| formula | space group | method | incompressibility [GPa] |
|---|---|---|---|
| Nb<sub>2</sub>MoFe | P4/mmm, No. 123 | r²SCAN | 189 |
| CaLaRhAu | Amm2, No. 38 | r²SCAN | 67 |
| MnFeZn<sub>6</sub> | P4/mmm, No. 123 | r²SCAN | 107 |
| La<sub>2</sub>Ga<sub>3</sub>Al<sub>5</sub> | P-4m2, No. 115 | r²SCAN | 74 |